* second transition structure in the reaction where HF cleaves the Si–N bond of Si(OH)3–NHSi(NH2)3 (a molecular model of silicon nitride) in water, 3 further explicit waters, etchant at 1 mol/L, associative path; at this point: Si-N breaks: ωB97M-V/SMD//B3LYP-D4 Si–N(leaving group) Wiberg bond index 0.22, IAO charge on the central Si atom 1.93 e, leaving-nitrogen IAO charge -0.98 e
* amorphous 5:1:6 indium-gallium-zinc oxide, O vacancy (charge +1): r²SCAN (remark: not checked against measurements; a learned potential made the glass; such forms are almost never the stable ones; most sites may ionize in a larger cell; some sites aren't minima in HSE06; some sites have a separate and much higher structure than the next lower charge's) average overall EPR linewidth (standard deviation) from In, Ga and H hyperfine interactions for 20 sites 182.2 mT, total In, Ga and H hyperfine broadening of the ESR signal (1σ), lowest of 20 sites 17.7 mT, total In, Ga and H hyperfine broadening of the ESR signal (1σ), highest of 20 sites 467.3 mT, 1σ spread over 20 sites in the rms width of the full EPR spectrum due to In, Ga and H hyperfine splittings 132.9 mT